Simulation summary

1. rock salt calcium telluride (space group Fm-3m, No. 225): r2SCAN meta-GGA bulk modulus 40 GPa; vs experimental value: bulk modulus = 42 GPa (rock-salt)
2. YTiGe (space group P4/nmm, No. 129): DFT (PBEsol) G 49 GPa, Young's modulus 126 GPa
3. ZnSb2O6 (space group P42/mnm): r2SCAN meta-GGA crystal density 6.60 g/cm^3, formation energy ΔEcp relative to the most competing phases -117 meV/atom, energy of cohesion 4.23 eV per atom; vs experimental value: density = 6.635 g/cm³ (ordoñezite)
4. Zr3C2As2 (space group P63/mmc), (0001) surface: r2SCAN meta-GGA electron work function 5.09 eV
5. Cu16TcB15S32 (space group P-4, No. 81): HSEsol theoretical E_gap with SO coupling 1.73 eV, crystal density 4.25 g/cm^3, formation energy ΔEcp relative to the most competing phases 27 meV/atom
6. RuSbAs (space group P21/c): r2SCAN meta-GGA crystal density 8.62 g/cm^3, formation energy ΔEcp relative to the most competing phases 20 meV/atom, energy of cohesion 4.25 eV per atom; vs experimental value: RuSbAs (loellingite, Pnnm): density = 8.45 g/cm³ (298 K)
7. Ge3Nb3O14 (space group P-1, No. 2): r2SCAN meta-GGA G 73 GPa, Young's modulus 189 GPa
8. Ni2Pd3 (space group C2/c, No. 15), (100) surface plane: r2SCAN meta-GGA electron work function 4.82 eV
9. ZrOsB (space group P-62m): r2SCAN meta-GGA bulk modulus 261 GPa
10. NaSr4Ca10B5N15 (space group P4/m, No. 83): r2SCAN meta-GGA V/N 15.5 Å^3/atom
11. LuIr2Ge2 (space group P4/nmm, No. 129), (001) surface plane: r2SCAN meta-GGA surface energy γ 1.56 J/m^2
12. D019 Fe3Ga: r2SCAN meta-GGA magnetic moment 1.84 μ_B/atom
13. nitric acid monohydrate ((H3O)NO3) (space group R3, No. 146): r2SCAN+rVV10 formation energy from the elements -0.73 eV per atom
14. LuBiS3 (space group C2/m, No. 12), (001) surface plane: band alignment in G0W0 (on r2SCAN's bands) IP (G0W0, most stable surface) 7.57 eV, depth of the G0W0 quasiparticle conduction band edge below the vacuum level 4.96 eV
15. In6MoO12 (space group R-3, No. 148): r2SCAN meta-GGA magnetic moment 0.00 μ_B/atom
16. Li2CdGeSe4 (space group I-42m, No. 121): r2SCAN+rVV10 formation energy from the elements -0.87 eV per atom